Computed values

Within transition-state theory on ωB97M-V//r2SCAN+rVV10, pyridine adsorbed on amorphous SiO$_2$ surface with an OH density of 4.1 nm⁻² (1.45 nm² of surface per supercell) (remark: not checked against measurements; one patch of a glass that a learned potential made; the slab has a lower form) is found to have an Arrhenius activation energy E$_a$,des for desorption of the intact molecule, T = 250 °C of 1.04 eV, a 150 °C rate constant for desorption as the intact molecule, as log10(k/s⁻¹) of 4.4, a 250 °C rate constant for desorption as the intact molecule, as log10(k/s⁻¹) of 6.7, a 350 °C rate constant for desorption as the intact molecule, as log10(k/s⁻¹) of 8.3 and a 450 °C rate constant for desorption as the intact molecule, as log10(k/s⁻¹) of 9.5.